Computed values

According to HSE06, Ba₆Cu₃AlGa₂₀ [C222, orthorhombic] (remark: doubtful) has a density of states within about 0.4 eV of the Fermi energy of 0.288 states/eV per atom. According to HSE06, a neutral Rh-on-vanadium antisite defect (Rh_V) in VRh₂Pt [Ama2, orthorhombic] (32-atom supercell) has a density of states within about 0.4 eV of the Fermi energy of 0.702 states/eV per atom. According to SG4, famatinite-type Cu₃SbSe₄ has a density of states within about 0.4 eV of the Fermi energy of 0.383 states/eV per atom. At the HSE06 level, SrZn₂ [P6₃/mmc, hexagonal] shows a density of states within about 0.4 eV of the Fermi energy of 0.435 states/eV per atom. At the HSE06 level, a neutral missing Ga atom (v_Ga) (5-fold site) in Sr₂Pt₄NiGa₃ [P-4m2, tetragonal] (30-atom supercell) shows a density of states within about 0.4 eV of the Fermi energy of 0.330 states/eV per atom. According to PBEsol, a neutral missing La atom (v_La) (7-fold site) in La₃Pd₄ [P2₁/m, monoclinic] (28-atom supercell) has a density of states within about 0.4 eV of the Fermi energy of 0.604 states/eV per atom. At the PBEsol level, a neutral Co-on-Ni antisite defect (Co_Ni) (13-fold site) in Ti₃Co₄Ni₂Al₃ [P4mm, tetragonal] (48-atom supercell) shows a density of states within about 0.4 eV of the Fermi energy of 0.860 states/eV per atom and a spin polarization near EF of 0.94 %. According to r²SCAN+SOC, Ga incorporated on the Si sublattice (Ga_Si) (5-fold site) in Sr₂Pt₄NiSi₃ [P-4m2, tetragonal] (1 of 12 replaced) has a density of states within about 0.4 eV of the Fermi energy of 0.632 states/eV per atom. According to PBEsol, Mn₂Ga [I4/mmm, tetragonal] has a density of states within about 0.4 eV of the Fermi energy of 0.904 states/eV per atom. At the HISS level, a neutral missing Bi atom (v_Bi) in Ti₆InBi [Amm2, orthorhombic] (32-atom supercell) (remark: doubtful: the average over energy may be far from the value at the Fermi level itself, and can even change the other way) shows a density of states within about 0.4 eV of the Fermi energy of 0.751 states/eV per atom. According to optB88-vdW, a neutral Ca-on-Mg antisite in BaCaMgZn [F-43m] (32-atom cell) has a density of states within about 0.4 eV of the Fermi energy of 0.850 states/eV per atom. According to vdW-DF3-opt1, Cu incorporated on the Pt sublattice (Cu_Pt) in HfRuPtSi₂ [I-4m2, tetragonal] (1 of 5 replaced) has a density of states within about 0.4 eV of the Fermi energy of 0.413 states/eV per atom. According to rev-vdW-DF2, BaAuZn₂Ga [I4mm, tetragonal] has a density of states within about 0.4 eV of the Fermi energy of 0.498 states/eV per atom. According to HSE06, a neutral W-on-Al antisite (site 1 of 2) in WAlN2 [P3m1] (32-atom cell) has a density of states within about 0.4 eV of the Fermi energy of 0.149 states/eV per atom. At the rev-vdW-DF2 level, Ta3Nb3Co7 [R3m] shows a density of states within about 0.4 eV of the Fermi energy of 1.214 states/eV per atom. At the r²SCAN level, TaRu₂Rh [P4/mmm, tetragonal] shows a density of states within about 0.4 eV of the Fermi energy of 0.903 states/eV per atom. At the r²SCAN level, Y₂Pd₄GaGe₃ [C222, orthorhombic] shows a density of states within about 0.4 eV of the Fermi energy of 0.464 states/eV per atom. At the HSE06 level, a neutral missing Mg atom (v_Mg) (next to 2 Al, 6 Ga and 4 Mg) in Mg₆Ga₅Al [Immm, orthorhombic] (36-atom supercell) shows a density of states within about 0.4 eV of the Fermi energy of 0.315 states/eV per atom. At the BLYP level, Pt substituting for Ir in CrIr3 [Pm-3m] (1 in 24) shows a density of states within about 0.4 eV of the Fermi energy of 0.781 states/eV per atom, a spin polarization near EF of 36.10 %, a total spin magnetic moment of the cell of 10.56 μ_B and a largest local magnetic moment (spin contribution) of 1.777 μ_B. According to LDA, a neutral Mg vacancy (site 2 of 4) in Mg7CuO8 [P4/mmm] (64-atom cell) has a density of states within about 0.4 eV of the Fermi energy of 0.152 states/eV per atom. According to r²SCAN, Sn incorporated on the Al sublattice (Sn_Al) in NiZnAl₄ [Fddd, orthorhombic] (1 of 16 replaced) has a density of states within about 0.4 eV of the Fermi energy of 0.273 states/eV per atom. According to HSE06, Ga substituting for Ge (5-fold site) in Ca2Ir4ZnGe3 [C222] (1 in 9) has a density of states within about 0.4 eV of the Fermi energy of 0.272 states/eV per atom. According to rSCAN, a neutral missing Cu atom (v_Cu) in CuZr₂Sb₃ [P-4m2, tetragonal] (24-atom supercell) has a density of states within about 0.4 eV of the Fermi energy of 0.506 states/eV per atom. At the HSE06 level, In incorporated on the Ge sublattice (In_Ge) in Sc₄GeN₃ [P6₃/mmc, hexagonal] (1 of 6 replaced) shows a density of states within about 0.4 eV of the Fermi energy of 0.155 states/eV per atom.